Computed values

DFT (LDA) run on monoclinic PtVMoSe6 [Cm, #8], isolated sheet, 2 layers finished: theoretical electronic band gap = 0.0 eV